Computed values

Q: What does GGA-PBEsol give for CuRh2O4 [Fd-3m] (remark: doubtful)?
A: The electronic DOS in a window of about ±0.4 eV centered on the Fermi energy is 0.643 states/eV per atom and the spin polarisation in the vicinity of the Fermi level is -27.71 %.

Q: What does r²SCAN give for MnPt2Ni9 [P-3m1]?
A: The electronic DOS in a window of about ±0.4 eV centered on the Fermi energy is 0.846 states/eV per atom, the spin polarisation in the vicinity of the Fermi level is -58.82 % and the maximum site-projected spin moment is 3.742 μ_B.

Task: estimate the DFT-LDA result for ZrMn₆Sn₆ [P6/mmm] (remark: doubtful: the average over energy may be far from the value at the Fermi level itself, and can even change the other way).
Answer: electronic DOS in a window of about ±0.4 eV centered on the Fermi energy 0.592 states/eV per atom and spin polarisation in the vicinity of the Fermi level 1.50 %

Q: What does GGA-PBEsol give for copper cobalt tin selenide (Cu₂CoSnSe₄) [Fmm2] (+1.5% uniaxial strain along [001])?
A: The electronic DOS in a window of about ±0.4 eV centered on the Fermi energy is 0.492 states/eV per atom, the maximum site-projected spin moment is 1.798 μ_B, the E(ε) − E(0) is 0.607 meV atom⁻¹ and the uniaxial stress σ (positive in tension) is 0.584 GPa.

Q: What does r²SCAN give for MnFeNi₂P₂ [Pmn2₁]?
A: The electronic DOS in a window of about ±0.4 eV centered on the Fermi energy is 0.651 states/eV per atom, the spin polarisation in the vicinity of the Fermi level is -21.68 % and the maximum site-projected spin moment is 2.936 μ_B.

Task: estimate the GGA-PBEsol result for ordered WGe₀.₅Si₁.₅ [Cmmm] (-3% uniaxial strain along [100], other dimensions held).
Answer: electronic DOS in a window of about ±0.4 eV centered on the Fermi energy 0.168 states/eV per atom, E(ε) − E(0) 17.04 meV atom⁻¹ and uniaxial stress σ (positive in tension) -13.71 GPa

Task: estimate the r²SCAN result for Pt₃Ni₄ [C2/m] (no spin) (remark: doubtful).
Answer: electronic DOS in a window of about ±0.4 eV centered on the Fermi energy 1.839 states/eV per atom

Q: What does DFT-LDA give for FeZn₁₃ [C2/m] (+2% biaxial strain in the (001) plane, other dimensions held)?
A: The electronic DOS in a window of about ±0.4 eV centered on the Fermi energy is 0.319 states/eV per atom, the spin polarisation in the vicinity of the Fermi level is -10.58 % and the maximum site-projected spin moment is 0.713 μ_B.

Task: estimate the r²SCAN result for RuIrO4 [P-421m].
Answer: electronic DOS in a window of about ±0.4 eV centered on the Fermi energy 0.457 states/eV per atom

Q: What does GGA-PBEsol give for TaW₃Se₈ [Pmm2] (remark: doubtful)?
A: The electronic DOS in a window of about ±0.4 eV centered on the Fermi energy is 0.258 states/eV per atom.

Task: estimate the GGA-PBE result for Ca3Cu2O4Cl2 [I4/mmm] (-0.5% biaxial strain in the (001) plane) (remark: doubtful).
Answer: electronic DOS in a window of about ±0.4 eV centered on the Fermi energy 0.144 states/eV per atom

Task: estimate the GGA-PBE result for MnFePtCo9 [P3m1] (+2% biaxial strain in the (0001) plane).
Answer: electronic DOS in a window of about ±0.4 eV centered on the Fermi energy 1.275 states/eV per atom, spin polarisation in the vicinity of the Fermi level -54.19 %, maximum site-projected spin moment 3.128 μ_B, E(ε) − E(0) 10.30 meV atom⁻¹ and mean in-plane normal stress in the tension-positive convention 6.792 GPa

Task: estimate the vdW-DF-cx result for HfTaC₂ [Pm] (+4.5% shear strain between [001] and [010]).
Answer: electronic DOS in a window of about ±0.4 eV centered on the Fermi energy 0.253 states/eV per atom

Task: estimate the PBE+D3(BJ) result for W2MoReSe8 [P3m1] (+2% uniaxial strain along [1-100], other dimensions held).
Answer: electronic DOS in a window of about ±0.4 eV centered on the Fermi energy 0.253 states/eV per atom, spin polarisation in the vicinity of the Fermi level 17.36 %, maximum site-projected spin moment 0.387 μ_B, E(ε) − E(0) 2.972 meV atom⁻¹ and uniaxial stress σ (positive in tension) 2.726 GPa

Task: estimate the GGA-PBEsol result for RuCu₉Al₂ [P-3m1] (at 2.5 GPa).
Answer: electronic DOS in a window of about ±0.4 eV centered on the Fermi energy 0.470 states/eV per atom

Task: estimate the r²SCAN result for B₁₃N₂ [R-3m] (at 16 GPa).
Answer: electronic DOS in a window of about ±0.4 eV centered on the Fermi energy 0.171 states/eV per atom

Q: What does BLYP give for Mn₃Co₃S₈ [R-3m] (+2.4% biaxial strain in the (0001) plane)?
A: The electronic DOS in a window of about ±0.4 eV centered on the Fermi energy is 0.608 states/eV per atom, the spin polarisation in the vicinity of the Fermi level is 20.70 % and the maximum site-projected spin moment is 2.933 μ_B.

Task: estimate the DFT-LDA result for RuFe2Pt [P4/mmm] (+1% biaxial strain in the (001) plane).
Answer: electronic DOS in a window of about ±0.4 eV centered on the Fermi energy 1.101 states/eV per atom and maximum site-projected spin moment 2.475 μ_B

Q: What does GGA-PBE give for Nb2ZrMoO8 [Pmm2] (-3% uniaxial strain along [010])?
A: The electronic DOS in a window of about ±0.4 eV centered on the Fermi energy is 0.822 states/eV per atom.

Q: What does PBE+D3(BJ) give for WNb₃Se₇Te [P3m1] (-1.5% biaxial strain in the (0001) plane) (remark: doubtful)?
A: The electronic DOS in a window of about ±0.4 eV centered on the Fermi energy is 0.603 states/eV per atom.

Task: estimate the GGA-PBEsol result for Eu₃Ni₄In₄ [I-43m].
Answer: electronic DOS in a window of about ±0.4 eV centered on the Fermi energy 1.565 states/eV per atom, spin polarisation in the vicinity of the Fermi level 60.30 % and maximum site-projected spin moment 6.563 μ_B

Task: estimate the GGA-PBEsol result for pentaniobium trisilicide (Nb₅Si₃) [I4/mcm].
Answer: electronic DOS in a window of about ±0.4 eV centered on the Fermi energy 0.421 states/eV per atom

Q: What does GGA-PBE give for Ti₂NbVO₈ [C2/m] (at 1.5 GPa)?
A: The electronic DOS in a window of about ±0.4 eV centered on the Fermi energy is 0.360 states/eV per atom, the spin polarisation in the vicinity of the Fermi level is 74.81 % and the maximum site-projected spin moment is 1.544 μ_B.

Q: What does GGA-PBEsol give for TaReSi [Ima2] (+0.5% biaxial strain in the (100) plane)?
A: The electronic DOS in a window of about ±0.4 eV centered on the Fermi energy is 0.481 states/eV per atom, the E(ε) − E(0) is 0.794 meV atom⁻¹ and the mean in-plane normal stress in the tension-positive convention is 1.598 GPa.